{"formula": "orthorhombic La₄O₄Se₃", "sg": "Amm2", "xc": "r2SCAN meta-GGA", "remark": "without LO-TO splitting", "maximum zone-center phonon frequency (no LO-TO splitting) [cm-1]": 471}